Calculated properties

- triclinic NiSb₂F₁₂ in P1̄, (111̄) facet, top layer 2 F, then 4 F, from the bulk band edges: hybrid DFT (HSE06) VBM depth below vacuum 11.07 eV
- C10H12FeN6O2PdS4 in P-1, (10-1) surface, ending in N (out of CHN) over half a plane of H, half a plane of C, H, C, H (out of CHN), HS and O, from the bulk band edges: r2SCAN+rVV10 VBM depth below vacuum 4.84 eV
- Gd5Y3O12 in I212121, (011) surface, ending in GdO3 over GdY, GdO3 and O, from the bulk band edges: hybrid DFT (HSE06) VBM depth below vacuum 5.57 eV
- orthorhombic SrCu₄S₃ in Cmcm, (001) facet, top layer SrS, then Cu, from the bulk band edges: hybrid DFT (HSE06) VBM depth below vacuum 3.81 eV
- monoclinic PdH₂S₄O₁₄ in P2₁/c, (001) facet, top layer O, then O and O, from the bulk band edges: r2SCAN+rVV10 VBM depth below vacuum 7.50 eV
- trigonal CaCu₂F₉ in P321, (011̄1) facet, top layer half a plane of F, then F and 3 F, from the bulk band edges: hybrid DFT (HSE06) (remark: The work function lies outside the usual range, so it may be wrong; The electron affinity lies outside the usual range, so it may be wrong) VBM depth below vacuum 9.35 eV
- rhombohedral Bi₃ScO₆ in R3̄, (101̄0) facet, top layer Bi, then Bi, O (out of 3 O), O, 2 O (out of 3 O) and BiO, from the bulk band edges: hybrid DFT (HSE06) VBM depth below vacuum 5.32 eV
- monoclinic Sn₂WO₅ in P2₁/c, (100) facet, top layer O, then Sn, from the bulk band edges: hybrid DFT (HSE06) VBM depth below vacuum 6.13 eV
- SbAsO4 in P21/m, (011) surface, ending in half a plane of O over AsO, half a plane of O and Sb, from the bulk band edges: hybrid DFT (HSE06) VBM depth below vacuum 9.33 eV
- monoclinic AgInP₂O₇ in P2₁/c, (001) facet, top layer half a plane of O, then half a plane of O, P, P, O, O, half a plane of O, half a plane of O, O, Ag, 2 In, Ag, O, 2 O, 2 O, O, O, P, P, P, P, O, O, 2 O, 2 O and O, from the bulk band edges: DFT (r2SCAN) VBM depth below vacuum 10.07 eV
- monoclinic Dy₂O₂(SO₄) in C2/c, (001) facet, top layer Dy, then O, from the bulk band edges: DFT (r2SCAN) (remark: 4f levels left out) VBM depth below vacuum 5.75 eV
- tetragonal Ga₂SiTe in I4̄2d, (001) facet, top layer half a plane of Ga, then SiTe, from the bulk band edges: hybrid DFT (HSE06) VBM depth below vacuum 4.87 eV
- monoclinic C₄H₆Mn₂O₆ in P2₁/c, (010) facet, top layer H₂O, then O, from the bulk band edges: r2SCAN+U+rVV10 VBM depth below vacuum 4.88 eV
- monoclinic Ba₂Pd(PO₄)₂ in C2/m, (201̄) facet, top layer Ba, then O, from the bulk band edges: hybrid DFT (HSE06) VBM depth below vacuum 5.29 eV
- chalcopyrite AgGaSe2 in I-42d, (110) surface, ending in Se over AgGa, from the bulk band edges: DFT (r2SCAN) VBM depth below vacuum 5.66 eV
- K2Mo2O7 in P-1, (100) surface, ending in O over O and O, from the bulk band edges: hybrid DFT (HSE06) VBM depth below vacuum 8.30 eV
- rhombohedral TlTbS₂ in R3̄m, (101̄4) facet, top layer S, then TlTb, from the bulk band edges: hybrid DFT (HSE06) (remark: 4f levels left out) VBM depth below vacuum 4.48 eV
- monoclinic ZrSnF₆ in P2/c, (010) facet, top layer Sn, then 2 F, from the bulk band edges: hybrid DFT (HSE06) VBM depth below vacuum 6.73 eV
- tetragonal ordered MgSn₀.₅Si₀.₅P₂ in I4̄, (001) facet, top layer half a plane of P, then MgSn, from the bulk band edges: hybrid DFT (HSE06) VBM depth below vacuum 6.02 eV
- tetragonal K₂MnF₄ in I4/mmm, (101) facet, top layer half a plane of F, then K, from the bulk band edges: r2SCAN+U VBM depth below vacuum 4.43 eV
- tetragonal HfO₂, (100) facet, top layer half a plane of HfO₂, then HfO₂, from the bulk band edges: hybrid DFT (HSE06) VBM depth below vacuum 7.30 eV
- Ag2ZnSiTe4 in I-4, (112) surface, ending in Te over 2 Te, from the bulk band edges: hybrid DFT (HSE06) VBM depth below vacuum 5.71 eV
- baddeleyite-type TiO₂, (100) facet, top layer O, then Ti, from the bulk band edges: DFT (r2SCAN) VBM depth below vacuum 7.99 eV [measured: TiO2 (phase not stated): ionisation energy = 7.3 eV]
- elpasolite Cs₂KFeF₆, (110) facet, top layer 2 F, then Cs₂KFeF₂, from the bulk band edges: hybrid DFT (HSE06) VBM depth below vacuum 8.20 eV
- orthorhombic Nd₂Te₃ in Pnma, (100) facet, top layer Te, then Nd and Te, from the bulk band edges: r2SCAN+rVV10 (remark: 4f levels left out) VBM depth below vacuum 5.04 eV
- beta-BBO (BaB₂O₄), (112̄0) facet, top layer O, then O and 2 Ba, from the bulk band edges: hybrid DFT (HSE06) VBM depth below vacuum 6.58 eV
- tetragonal CuAlSe₂ in P4₂/m, (100) facet, top layer half a plane of Cu, then Se, from the bulk band edges: hybrid DFT (HSE06) VBM depth below vacuum 6.45 eV
- Rb2TeSe2 in Cmc21, (110) surface, ending in Rb over Se and Te, from the bulk band edges: r2SCAN+rVV10 VBM depth below vacuum 4.08 eV
- tetragonal Sr₂Cu₂CoO₂S₂ in I4/mmm, (001) facet, top layer half a plane of Cu, then S, from the bulk band edges: DFT (r2SCAN) VBM depth below vacuum 5.07 eV
- rhombohedral DyZnPO in R3̄m, (101̄1) facet, top layer Zn, then P and O, from the bulk band edges: hybrid DFT (HSE06) (remark: 4f levels left out) VBM depth below vacuum 4.08 eV
- Ba2CaSnS4 in P2/m, (10-1) surface, ending in BaCaS2 over S, from the bulk band edges: r2SCAN+rVV10 VBM depth below vacuum 3.54 eV
- marcasite-type RuAs2 in Pnnm, (110) surface, ending in As over As and 2 Ru, from the bulk band edges: hybrid DFT (HSE06) VBM depth below vacuum 5.67 eV